DFT results

When the (010) surface of IrRh [Pmmn] (11.4 Å film) is calculated with DFT-LDA, the surface formation energy is 3.53 J/m².

When the (100) face of CuCo₂Ti₂ [P4/mbm, tetragonal] (6.7 Å thin film) is calculated with r²SCAN, the surface formation energy is 2.39 J/m².

We ran GGA-PBEsol on the (110) face of ordered Ga₀.₂Al₀.₈N [I4/m, tetragonal] (9.1 Å thin film) and found that its surface formation energy is 2.23 J/m².

When the (100) face of ZnMgSrGe₂ [I4̄m2, tetragonal] (4.4 Å thin film) is calculated with PET-MAD-S 1.6 (machine-learned potential), the surface formation energy is 0.85 J/m².

We ran GGA-PBEsol on the (100) face of Cu₂MgSiSe₄ [I4̄2m, tetragonal] (5.7 Å thin film) (remark: doubtful: the cells may differ in a second way, such as a distortion that only some of them made, so their differences needn't come from the stated change) and found that its surface formation energy is 0.40 J/m².

We ran r²SCAN on the (100) surface of Ga3NP2 [I-4m2] (5.5 Å film) and found that its surface formation energy is 1.01 J/m².

When the (101̄0) face of In₃Pt₂ [P3̄m1, trigonal] (3.9 Å thin film) is calculated with GGA-PBEsol, the surface formation energy is 1.33 J/m².

We ran r²SCAN on the (001) face of rock-salt ScAs (16.2 Å thin film) and found that its surface formation energy is 0.74 J/m².

We ran r2SCAN+rVV10 on the (10-10) surface of Rb2LiRhBr6 [P-3m1] (18.9 Å film) and found that its surface formation energy is 0.20 J/m².

When the (101̄0) face of Zn₂AuY₃ [P3̄m1, trigonal] (13.0 Å thin film) is calculated with vdW-DF3-opt2 (remark: doubtful: it includes the strain energy of another functional's geometry), the surface formation energy is 1.31 J/m².

When the (100) face of Rh₄Ir₅ [I4/mmm, tetragonal] (16.1 Å thin film) is calculated with r²SCAN, the surface formation energy is 2.79 J/m².

When the (010) face of ordered Hg₀.₅Zn₀.₅S [Pna2₁, orthorhombic] (15.9 Å thin film) is calculated with LDA+U (remark: doubtful: it includes the strain energy of another functional's geometry), the surface formation energy is 0.43 J/m².